otherwise H-terminated Si(110), band of the bend of SiH bonded to Si (mixed with the bend of SiH bonded to three Si; one mode per cell) at the reacting site after the step SiH2Cl* → SiH* + HCl(g) (at two bonded surface atoms (Si-SiH2Cl and Si-H)), 1.3 nm² supercell | r²SCAN+rVV10 (remark: not checked against measurements; this method's intensities are noisy on Si and Ge, and weak ones by twofold or more; the product may have lower forms) | IIR per cell (E ⊥ surface) 2.3 km/mol